crystal & symmetry & functional & result \\
\hline
AgCuZnSiTe3Se & P1 & PET-OMat-S (machine-learned potential) & Voigt–Reuss–Hill shear modulus 19.54 GPa; aggregate Young's modulus Y (VRH) 51.51 GPa; max. Γ phonon freq. (computed cell) 331.7 cm^-1; mixing energy relative to AgCuZnSiSe4 and AgCuZnSiTe4 in the I-4 structure 8.895 meV per atom; Poisson's ratio νH in the Hill approximation 0.318; longitudinal acoustic velocity (polycrystalline average) 3.653 km/s \\
RbLiMgS2 & #119 & hybrid DFT (HSE06) & calculated band-gap energy 4.3 eV \\